Computed values

Formula, Space group, Case, Theory, Remark, Result
"pair of bare Cu(111) and, as its reference, amorphous SiO2 with 4.1 OH/nm²", -, "initial uptake of tetrakis(tert-butoxo)hafnium after the inhibitor (dimethylamino)trimethylsilane (100 Pa; a full layer wherever it stays), P_prec = 10 Pa", transition-state theory on rev-vdW-DF2//r2SCAN+rVV10 (no better than guessing on published processes), "this method missed its lab check on sticking probabilities; first steps on ideal surfaces, not a film's selectivity; one patch of a glass that a learned potential made; the limits are for a further step that takes 1 s or no time; the slab has a lower form; this approach missed its lab check on selectivity; uptake on SiO2 is rough", lower limit of log10 of the uptake rate on Cu(111) over that on SiO2 (250 °C) 22.2; upper limit of log10 of the uptake rate on Cu(111) over that on SiO2 (250 °C) 25.1
amorphous Ga2O3 containing an O_i defect, -, "at a site where it rests at charge 0 as a peroxide ion, with O bonded to Ga at 1.93 Å, Ga at 1.95 Å, and O bonded to Ga at 1.93 Å, Fermi level at the conduction band minimum, against ½O2", HSE06 (relaxed in HSE06), "a learned potential made the glass; not checked against measurements, and a related check on crystals missed; one site in one model", formation energy (charge 0) 1.04 eV; formation energy (charge -1) -0.01 eV; formation energy (charge -2) -1.48 eV
second transition state in the aqueous oxidation of the Si-Si bond of Si(SiH3)F2-SiH3 (a cluster model of silicon) by Cl2, -, "3 further explicit waters, etchant at 1 mol/L, multistep oxidation; at this point: Si-Cl forms, Si-Si breaks and Cl-Cl breaks", ωB97M-V/SMD//B3LYP-D4, -, Si-Si Wiberg bond order (bond to the leaving group) 0.83; intrinsic atomic orbital charge on the central Si 1.19 e; intrinsic atomic orbital charge on the leaving Si 0.26 e
"TaI adsorbate on TaSi2(10-12), Si-terminated", -, -, rev-vdW-DF2, -, shortest bond from adsorbate Ta to surface Si 2.55 Å; shortest bond from adsorbate Ta to surface Ta 3.15 Å; Ta-I bond length within the adsorbate 2.66 Å
cyclo-CH(O)CHCHCHCH adsorption structure on Ir(111), -, -, RPBE//rev-vdW-DF2, the same calculation in rev-vdW-DF2 missed its lab check, "formation energy (against H2O(g), CH4(g) and H2(g)) 6.85 eV"
gas-phase reaction SiF2Cl2⁻ → SiF2Cl⁻ + Cl, -, -, ωB97M-V//ωB97X-D3(BJ), not checked against measurements, dissociation energy at 0 K 2.68 eV
SiClOH* on mixed Ru/Si-terminated RuSi(110) (CsCl structure), -, -, r2SCAN+rVV10//rev-vdW-DF2, the same calculation in rev-vdW-DF2 missed its lab check, "formation energy (against H2O(g), SiH4(g), HCl(g) and H2(g)) -2.83 eV"
cobalt, No. 194, "S substituting for Co at the basal ⟨a⟩ edge dislocation, b = 1/3⟨11-20⟩, line direction ⟨1-100⟩, slip plane (0001), one defect per 8.7 Å of dislocation line", RPBE, -, distance from S to its nearest atom (in the bulk) 2.51 Å; Löwdin charge of S (in the bulk) -0.44 e; Hirshfeld moment of S (in the bulk) 0.08 μB